| crystal | symmetry | case | functional | remark | result |
|---|---|---|---|---|---|
| monoclinic hafnia | - | complex formed by Hf-site Mg and interstitial Cu | PBE0 | - | binding energy (positive if they attract) (Mg_Hf(0) + Cu_i(+2) → Mg_Hf–Cu_i(+2)) 0.67 eV; binding energy (positive if they attract) (Mg_Hf(-1) + Cu_i(+2) → Mg_Hf–Cu_i(+1)) 2.05 eV; binding energy (positive if they attract) (Mg_Hf(-2) + Cu_i(+2) → Mg_Hf–Cu_i(0)) 1.96 eV; binding energy (positive if they attract) (Mg_Hf(-2) + Cu_i(+1) → Mg_Hf–Cu_i(-1)) 1.22 eV; binding energy (positive if they attract) (Mg_Hf(-2) + Cu_i(-1) → Mg_Hf–Cu_i(-3)) 0.26 eV |
| (101)-oriented Sr3SnS4 surface | I4/mmm, #139 | top layer a half layer of SnS, then SrS, from the bulk band edges | r2SCAN+rVV10 | - | electron affinity 3.11 eV |
| Ta2S3 | P6_322, #182 | - | r²SCAN | - | net moment 0.00 μB per atom |
| Cu2In2TeS3 | C2, #5 | In-on-Cu antisite | r2SCAN with HSE06 band edges | further charges may be stable | zero phonon line (hole capture at charge 0) 0.70 eV; relaxation energy (hole capture at charge 0) 0.22 eV; mean phonon energy (hole capture at charge 0) 18 meV; lower bound on the Huang Rhys factor (hole capture at charge 0) 12.3; classical barrier to nonradiative capture (hole capture at charge 0) 0.27 eV; emission peak if radiative (hole capture at charge 0) 0.48 eV |